Calculated properties

Calculations on a neutral Bi-on-Pd antisite in Bi2Pd in I4/mmm (27-atom cell) with r2SCAN+D3(BJ) yield a mean outward shift of the defect site's first shell of neighbours of 0.212 Å and a largest shift of a host atom of 0.247 Å.
With r2SCAN+rVV10, we obtain for ordered Ge₀.₅Si₀.₅O₂ in Cmmm a calculated smallest direct gap of 3.691 eV.
Calculations on a sheet of I-WCu₂S₄ (1 layer) with SCAN yield an electron affinity of 4.12 eV.
With GGA-PBEsol, we obtain for an In-on-Hg substitution (site 1 of 3) in Hg₃Cd₃Se₅Te in P3m1 (11.1% In) a calculated gap between filled and empty levels of 0.000 eV.
With LDA, we obtain for ordered In₀.₅Ga₀.₅Te in I222 an energy of formation of -0.23 eV per atom.
With rVV10, we obtain for the neutral Ge vacancy in GeSe in Pnma (under +2% of biaxial strain in the (100) plane, 32-atom cell) (remark: doubtful) a net spin moment of the cell of 0.342 μB and a largest spin moment on one atom of 0.033 μB.
With r²SCAN, we obtain for a Bi-on-Sn substitution in rock salt SnSb (1 in 16) a density of states within about 0.4 eV of the Fermi level of 0.431 states/eV per atom.
Calculations on P substituting for Ge (next to 3 Ge and 1 Sn) in SnGe2 in P3m1 (1 in 16) with PBE+D3(BJ) yield a density of states within about 0.4 eV of the Fermi level of 0.144 states/eV per atom.
Calculations on Nb4C3 in R-3m with PET-OMAD-S (machine-learned potential) yield a volume of 12.3 Å³ per atom.
Calculations on a N-on-C substitution in rock salt HfC in Fm3̄m (1 in 16) with r²SCAN yield a substitution energy of -2.32 eV.
With GGA-PBE, we obtain for the (100) surface plane of orthorhombic ZnSiN₂ (7.9 Å film) a mean distance to the nearest neighbour of 1.757 Å, a distance between the film's outermost nuclei of 6.419 Å and a shortest distance between two atoms of 1.651 Å.
With GGA-PBEsol, we obtain for TiWGe in P-62m an energy of formation of -0.31 eV per atom.